{"formula": "CsZn4P2As", "sg": "P4/mmm, tetragonal", "xc": "HSE06", "lowest optical phonon at the zone centre (negative if imaginary) [cm⁻¹]": 43.11}
{"formula": "TaMo2C3", "sg": "P-6m2, hexagonal", "xc": "PBEsol", "formation energy [eV/atom]": -0.23}
{"formula": "K2CaCdSb2", "sg": "P-4m2, tetragonal", "case": "ε_[100] = +2.4%, uniaxial", "xc": "PBEsol", "volume [Å³/atom]": 34.0}
{"formula": "Na2Al2SeS3", "sg": "P1", "xc": "r2SCAN", "formation energy [eV/atom]": -1.36}
{"formula": "RuCuAl2", "sg": "Cmme, orthorhombic", "xc": "r2SCAN", "formation energy [eV/atom]": -0.54}
{"formula": "Ti3Al", "sg": "I4/mmm", "case": "on the lattice of Ti3In", "xc": "PBEsol", "remark": "doubtful", "Drude plasma energy (along c) [eV]": 2.058, "resistivity times mean free path, ρλ (along c) [10⁻¹⁶ Ω m²]": 28.31}
{"formula": "CaNiAg", "sg": "Imma, orthorhombic", "xc": "HSE06", "remark": "doubtful: it includes the strain energy of another functional's geometry", "formation energy [eV/atom]": -0.08}
{"formula": "Y2AsN", "sg": "P4/mmm, tetragonal", "xc": "r2SCAN", "volume [Å³/atom]": 20.0}
{"formula": "CuAuIn4", "sg": "P4/mmm, tetragonal", "xc": "r2SCAN", "volume [Å³/atom]": 22.2}
{"formula": "Mg2BiS", "sg": "R-3m, rhombohedral", "xc": "HSE06", "density of states within about 0.2 eV of the Fermi level [states/eV per atom]": 0.203, "mean Fermi velocity [10⁵ m/s]": 9.851}
{"formula": "hexagonal indium mononitride", "case": "sheared by +3.6% between the [1-100] and [11-20] axes", "xc": "MS2", "energy relative to the unstrained cell [meV/atom]": 3.539, "shear stress [GPa]": 1.974}
{"formula": "Mg3Hg4S5Se2", "sg": "R3m, rhombohedral", "xc": "PBEsol", "volume [Å³/atom]": 25.1}
{"formula": "ordered Sn0.25Si0.75", "sg": "P-4m2, tetragonal", "case": "ε_[100] = +1.5%, uniaxial", "xc": "HSE06", "calculated smallest direct gap [eV]": 0.889}
{"formula": "rhombohedral double perovskite Ba2BiTaO6", "xc": "r2SCAN+rVV10", "volume [Å³/atom]": 15.6}
{"formula": "Mg2ZnN2", "sg": "I4/mmm, tetragonal", "case": "external pressure of 12 GPa", "xc": "PBEsol", "remark": "without LO-TO splitting", "highest zone-center phonon frequency [cm-1]": 770}
{"formula": "ordered Mg0.8Zn0.2O", "sg": "I4/m, tetragonal", "case": "+0.5% (100) biaxial strain", "xc": "LDA", "volume [Å³/atom]": 9.3}